First-principles data

LiAlO2 (space group P41212) by r2SCAN => mean Bader basin volume (Li) 3.1 Å³, mean Bader basin volume (Al) 3.5 Å³, mean Bader basin volume (O) 17.5 Å³
cubic U₃CaRb₄S₁₂ (space group Im-3m) by r2SCAN+rVV10 => mean Bader basin volume (Rb) 27.9 Å³, mean Bader basin volume (Ca) 12.9 Å³, mean Bader basin volume (U) 17.3 Å³, mean Bader basin volume (S) 31.6 Å³
tetragonal PaLiAsO (space group P4/nmm) by r2SCAN => mean Bader basin volume (Li) 3.5 Å³, mean Bader basin volume (Pa) 18.9 Å³, mean Bader basin volume (As) 33.3 Å³, mean Bader basin volume (O) 11.1 Å³
monoclinic Fe₂PbCl₈ (space group C2/m) by r2SCAN+U+rVV10 => mean Bader basin volume (Pb) 24.3 Å³, mean Bader basin volume (Fe) 11.2 Å³, mean Bader basin volume (Cl) 32.1 Å³
tetragonal Al₄AgSc₅ (space group P4/mmm) by r2SCAN => mean Bader basin volume (Sc) 12.5 Å³, mean Bader basin volume (Ag) 26.9 Å³, mean Bader basin volume (Al) 26.1 Å³
beta-NaLiSO4 (space group P31c) by r2SCAN => mean Bader basin volume (Na) 8.6 Å³, mean Bader basin volume (Li) 3.2 Å³, mean Bader basin volume (S) 3.4 Å³, mean Bader basin volume (O) 16.7 Å³
tetragonal V₄SrO₉ (space group P4/n) by r2SCAN+U => mean Bader basin volume (Sr) 16.1 Å³, mean Bader basin volume (V) 8.1 Å³, mean Bader basin volume (O) 15.2 Å³
tetragonal FeScC₂ (space group P4/nmm) by r2SCAN => mean Bader basin volume (Sc) 9.3 Å³, mean Bader basin volume (Fe) 10.3 Å³, mean Bader basin volume (C) 10.9 Å³
monoclinic TaYbH₇ (space group P2₁/m) by r2SCAN => mean Bader basin volume (Yb) 16.3 Å³, mean Bader basin volume (Ta) 11.4 Å³, mean Bader basin volume (H) 7.6 Å³
monoclinic CdSmB₅O₁₀ (space group P2₁/c) by r2SCAN => mean Bader basin volume (Sm) 15.0 Å³, mean Bader basin volume (Cd) 13.8 Å³, mean Bader basin volume (B) 1.3 Å³, mean Bader basin volume (O) 12.7 Å³
tetragonal SnGa₂Sc₅ (space group I4/mcm) by r2SCAN => mean Bader basin volume (Sc) 14.0 Å³, mean Bader basin volume (Ga) 29.7 Å³, mean Bader basin volume (Sn) 41.5 Å³
monoclinic PaPdCsSe₃ (space group P2₁/m) by r2SCAN+rVV10 => mean Bader basin volume (Cs) 37.2 Å³, mean Bader basin volume (Pd) 19.9 Å³, mean Bader basin volume (Pa) 19.9 Å³, mean Bader basin volume (Se) 32.7 Å³
orthorhombic AuLa₂As (space group Cmcm) by r2SCAN+rVV10 => mean Bader basin volume (La) 23.6 Å³, mean Bader basin volume (Au) 32.3 Å³, mean Bader basin volume (As) 34.8 Å³
Cr4RuPd (space group F-43m) by r2SCAN => mean Bader basin volume (Cr) 10.2 Å³, mean Bader basin volume (Ru) 16.9 Å³, mean Bader basin volume (Pd) 16.1 Å³
RbMg4Bi2Sb (space group P4/mmm) by r2SCAN+rVV10 => mean Bader basin volume (Rb) 31.8 Å³, mean Bader basin volume (Mg) 8.2 Å³, mean Bader basin volume (Bi) 64.6 Å³, mean Bader basin volume (Sb) 58.0 Å³
cubic ZnBaLiKF₆ (space group F-43m) by r2SCAN => mean Bader basin volume (K) 17.2 Å³, mean Bader basin volume (Li) 2.8 Å³, mean Bader basin volume (Ba) 22.4 Å³, mean Bader basin volume (Zn) 8.1 Å³, mean Bader basin volume (F) 13.3 Å³